Calculated properties

Within HSEsol, an indium-site vacancy in CuAu-type InGaAs₂ (alloy with ordered site occupancies, energetically preferred defect structure taken separately for each charge) (remark: not checked against measurements) is found to have a transition level above valence band (-1/-2) of 0.44 eV, a pressure coefficient of the transition level's height above the valence band (-1/-2) of 3 meV/GPa and a pressure coefficient of the transition level's depth below the conduction band (-1/-2) of 93 meV/GPa.

A molybdenum interstitial in c-BN was studied in DD-RSH-CAM (remark: a lower state may be missing; not converged with the cell's size; less sure for a partly filled d or f shell; this method missed its lab check), where its transition level above valence band (+1/0) equals 2.72 eV, its transition level below conduction band (+1/0) equals 3.82 eV, its transition level above valence band (0/-2) equals 5.97 eV and its transition level below conduction band (0/-2) equals 0.57 eV.

Within r2SCAN+rVV10 + SOC, a vacancy of Sn beside a vacancy of S in free-standing monolayer 1T-SnS2 (remark: such values missed their lab check) is found to have a transition level above valence band (+2/0) of 0.67 eV, a transition level below conduction band (+2/0) of 1.29 eV and a transition level relative to the vacuum level (+2/0) of -6.44 eV.

Substitutional tantalum on the hafnium site in HfZrO₄ in Pc (alloy with ordered site occupancies, energetically preferred defect structure taken separately for each charge) was studied in DD-r2SCAN (remark: not checked against measurements), where its transition level above valence band (+1/0) equals 5.02 eV, its pressure coefficient of the transition level's height above the valence band (+1/0) equals 14 meV/GPa and its pressure coefficient of the transition level's depth below the conduction band (+1/0) equals 0 meV/GPa.

Within HSEsol, substitutional silver on the gallium site in GaN (ground-state configuration in each charge state) (remark: not checked against measurements) is found to have a transition level above valence band (0/-1) of 1.27 eV, a pressure coefficient of the transition level's height above the valence band (0/-1) of 4 meV/GPa and a pressure coefficient of the transition level's depth below the conduction band (0/-1) of 32 meV/GPa.

Within HSE, a tantalum interstitial in AlN (remark: a lower state may be missing; spin-orbit coupling matters here, and is left out; less sure for a partly filled d or f shell; the host's gap may be too narrow; this method missed its lab check) is found to have a transition level above valence band (+3/+2) of 2.97 eV, a transition level below conduction band (+3/+2) of 2.63 eV, a transition level above valence band (+2/+1) of 3.59 eV, a transition level below conduction band (+2/+1) of 2.01 eV, a transition level above valence band (+1/0) of 4.24 eV and a transition level below conduction band (+1/0) of 1.36 eV.

Within DD-RSH-CAM, substitutional silicon on the fluorine site in α-AlF₃ (remark: a charge may not be stable; the host's gap may be too wide) is found to have a transition level above valence band (-2/-3) of 13.23 eV and a transition level below conduction band (-2/-3) of 2.28 eV.

Within dielectric-dependent range-separated hybrid r2SCAN, fluorine atom replacing sulfur in a free-standing 2H-WS₂ monolayer (remark: such values missed their lab check) is found to have a transition level above valence band (+1/0) of 1.46 eV, a transition level below conduction band (+1/0) of 1.46 eV, a transition level relative to the vacuum level (+1/0) of -4.97 eV, a transition level above valence band (0/-1) of 2.56 eV, a transition level below conduction band (0/-1) of 0.37 eV and a transition level relative to the vacuum level (0/-1) of -3.87 eV.

Within DD-r2SCAN, substitutional chromium on the hafnium site in monoclinic HfO₂ (spin magnetic moments of 1 and 2 μB in charge states +1 and 0, respectively) is found to have a transition level above valence band (+1/0) of 0.89 eV and a transition level below conduction band (+1/0) of 5.69 eV.

Within r2SCAN+rVV10 + SOC, osmium atom replacing molybdenum in a free-standing 2H-MoS₂ monolayer (remark: such values missed their lab check) is found to have a transition level above valence band (+2/+1) of -0.07 eV, a transition level below conduction band (+2/+1) of 1.80 eV, a transition level relative to the vacuum level (+2/+1) of -6.19 eV, a transition level above valence band (+1/0) of 0.78 eV, a transition level below conduction band (+1/0) of 0.95 eV and a transition level relative to the vacuum level (+1/0) of -5.34 eV.

Within HSE, Si on O's site in cubic Y2O3 in Ia-3 (remark: an unsure finite-size correction; a charge may not be stable; the host's gap may be too narrow) is found to have a transition level above valence band (+6/+5) of 2.10 eV and a transition level below conduction band (+6/+5) of 3.55 eV.

Substitutional vanadium on the indium site in bixbyite In₂O₃ in Ia3̄ (ground-state configuration in each charge state) was studied in r²SCAN (remark: one charge would lose its carrier to a band; not checked against measurements), where its transition level above valence band (+1/0) equals 1.95 eV, its pressure coefficient of the transition level's height above the valence band (+1/0) equals 9 meV/GPa and its pressure coefficient of the transition level's depth below the conduction band (+1/0) equals 25 meV/GPa.

Substitutional manganese on the zirconium site in monoclinic ZrO₂ was studied in DD-RSH-CAM (remark: less sure for a partly filled d or f shell; a charge may not be stable; this method missed its lab check), where its transition level above valence band (+1/0) equals 1.63 eV, its transition level below conduction band (+1/0) equals 4.66 eV, its transition level above valence band (0/-1) equals 1.73 eV and its transition level below conduction band (0/-1) equals 4.56 eV.

Within DD-RSH-CAM, a carbon interstitial in GaAl₇N₈ in Cm (chemically ordered alloy) (remark: a lower state may be missing; this method missed its lab check) is found to have a transition level above valence band (+4/+2) of 1.38 eV, a transition level below conduction band (+4/+2) of 4.61 eV, a transition level above valence band (+2/+1) of 2.66 eV, a transition level below conduction band (+2/+1) of 3.33 eV, a transition level above valence band (+1/0) of 3.46 eV and a transition level below conduction band (+1/0) of 2.53 eV.

Substitutional chromium on the silicon site in GeSi₃ in P4̄m2 (ordered alloy, 2g site coordinated by 2 Si and 2 Ge, mean distance 2.38 Å) was studied in r2SCAN with HSE06 band edges (remark: less sure for a partly filled d or f shell; a charge may not be stable; this method missed its lab check), where its transition level above valence band (0/-1) equals 0.90 eV and its transition level below conduction band (0/-1) equals 0.02 eV.

Substitutional magnesium in Si (spin magnetic moments of 1 and 0 μB in charge states -1 and -2, respectively) was studied in HISS (remark: this method missed its lab check), where its transition level above valence band (-1/-2) equals 0.99 eV and its transition level below conduction band (-1/-2) equals 0.43 eV.

Substitutional sodium on the cerium site in cubic CeO₂ was studied in HSE (remark: r2SCAN misplaces the host's 4f levels; the host's gap may be too narrow), where its transition level above valence band (+1/0) equals 0.69 eV, its transition level below conduction band (+1/0) equals 2.94 eV, its transition level above valence band (0/-3) equals 1.58 eV and its transition level below conduction band (0/-3) equals 2.05 eV.

2H-MoTe₂ (monolayer, free-standing), defect: CN_Te was studied in dielectric-dependent range-separated hybrid r2SCAN (remark: such values missed their lab check), where its transition level above valence band (+1/0) equals 1.06 eV, its transition level below conduction band (+1/0) equals 0.85 eV, its transition level relative to the vacuum level (+1/0) equals -4.34 eV, its transition level above valence band (0/-1) equals 1.58 eV, its transition level below conduction band (0/-1) equals 0.32 eV and its transition level relative to the vacuum level (0/-1) equals -3.81 eV.

Within dielectric-dependent range-separated hybrid r2SCAN, molybdenum atom replacing selenium in a free-standing 2H-MoSe₂ monolayer (remark: such values missed their lab check) is found to have a transition level above valence band (+1/0) of 0.72 eV, a transition level below conduction band (+1/0) of 1.72 eV, a transition level relative to the vacuum level (+1/0) of -5.27 eV, a transition level above valence band (0/-1) of 1.63 eV, a transition level below conduction band (0/-1) of 0.80 eV and a transition level relative to the vacuum level (0/-1) of -4.35 eV.

Within DD-RSH-CAM, a chlorine interstitial in Zn₂SnO₄ in P4₁22 (remark: a lower state may be missing; the host's gap may be too wide; this method missed its lab check) is found to have a transition level above valence band (+1/-1) of 3.94 eV and a transition level below conduction band (+1/-1) of 0.84 eV.

S_i (intralayer) in free-standing monolayer 1T-PtS₂ was studied in rev-vdW-DF2 (remark: the same atoms are lower as another defect; its spin or shape changed in this method; such values missed their lab check), where its transition level above valence band (+2/+1) equals -0.80 eV, its transition level below conduction band (+2/+1) equals 2.56 eV, its transition level relative to the vacuum level (+2/+1) equals -7.36 eV, its transition level above valence band (+1/0) equals 0.29 eV, its transition level below conduction band (+1/0) equals 1.47 eV and its transition level relative to the vacuum level (+1/0) equals -6.28 eV.

Within HSE, substitutional zinc on the tellurium site in α-TeO₂ in P4₁2₁2 (remark: the host's gap may be too narrow) is found to have a transition level above valence band (0/-2) of 1.10 eV and a transition level below conduction band (0/-2) of 3.11 eV.

Within HSE06 (relaxed in HSE06), a substitutional nitrogen impurity (N_O) in amorphous In-Ga-Zn-O of composition In:Ga:Zn = 1:1:2 (O site, original bond lengths Zn–O 1.98 Å, In–O 2.11 Å, Zn–O 2.13 Å, In–O 2.21 Å) (remark: a learned potential made the glass; not checked against measurements, and a related check on crystals missed; one site in one model) is found to have a transition level above valence band (+1/-1) of 1.55 eV.

Substitutional iron on the silicon site in β-Si₃N₄ (spin magnetic moments of 4 and 5 μB in charge states 0 and -1, respectively) was studied in HISS (remark: the spin is unsure; may be a broken-symmetry spin state; this method missed its lab check), where its transition level above valence band (0/-1) equals 1.14 eV and its transition level below conduction band (0/-1) equals 5.48 eV.

F on O's site next to N on O's site in rutile GeO2 in P42/mnm (in its lowest form at each charge) was studied in r²SCAN (remark: not checked against measurements), where its transition level above valence band (+1/0) equals 0.87 eV, its pressure coefficient of the transition level's height above the valence band (+1/0) equals 0 meV/GPa and its pressure coefficient of the transition level's depth below the conduction band (+1/0) equals 52 meV/GPa.

Within r²SCAN, N_O in a-Ga₂O₃ (averaged across sites) (remark: a learned potential made the glass; not checked against measurements, and a related check on crystals missed) is found to have a transition level above valence band (+1/-1) of 1.05 eV.

Substitutional selenium on the carbon site in 4H-SiC in P6₃mc (C_h site, net magnetic moment 1 μB when the charge is +1 and 0 μB when it is 0) was studied in DD-r2SCAN, where its transition level above valence band (+1/0) equals 2.93 eV and its transition level below conduction band (+1/0) equals 0.57 eV.

interstitial Ga inside the layer in free-standing monolayer GaTe was studied in dielectric-dependent range-separated hybrid r2SCAN (remark: such values missed their lab check), where its transition level above valence band (+1/-1) equals 1.73 eV, its transition level below conduction band (+1/-1) equals 1.10 eV and its transition level relative to the vacuum level (+1/-1) equals -4.35 eV.

An oxygen-site vacancy in θ-Al₂O₃ in C2/m (ground-state configuration in each charge state) was studied in r²SCAN (remark: its two charges lie on unlike sites or axes; not checked against measurements), where its transition level above valence band (+2/0) equals 2.44 eV, its pressure coefficient of the transition level's height above the valence band (+2/0) equals -11 meV/GPa and its pressure coefficient of the transition level's depth below the conduction band (+2/0) equals 56 meV/GPa.

Within r2SCAN+rVV10 + SOC, OH occupying one selenium site in suspended monolayer GaSe (remark: such values missed their lab check) is found to have a transition level above valence band (+1/0) of 1.37 eV, a transition level below conduction band (+1/0) of 1.20 eV, a transition level relative to the vacuum level (+1/0) of -4.69 eV, a transition level above valence band (0/-1) of 1.55 eV, a transition level below conduction band (0/-1) of 1.02 eV and a transition level relative to the vacuum level (0/-1) of -4.51 eV.

A ruthenium interstitial in ζ-Nb₂O₅ was studied in DD-RSH-CAM (remark: a lower state may be missing; less sure for a partly filled d or f shell; an unsure finite-size correction; the carriers may be the host's own; a charge may not be stable; this method missed its lab check), where its transition level above valence band (+6/+5) equals 0.71 eV and its transition level below conduction band (+6/+5) equals 4.26 eV.

Substitutional hydrogen on the oxygen site in bromellite (BeO) was studied in G0W0 from r2SCAN + r2SCAN relaxation energies (remark: the carriers may be the host's own; the host's gap may be too narrow; not converged with the cell's size; not checked against measurements), where its transition level above valence band (+1/-1) equals 8.07 eV.